1. G-phase Ti<sub>6</sub>Ni<sub>7</sub>Al<sub>16</sub>, Zn<sub>Al</sub> defect (12-fold site), 1/16 substitution: DFT (r2SCAN) energy of substitution 0.58 eV
2. CaLa<sub>2</sub>O<sub>4</sub> (space group Fd-3m, no. 227), S<sub>O</sub> defect, 1/32 substitution: DFT (PBEsol) energy of substitution 2.27 eV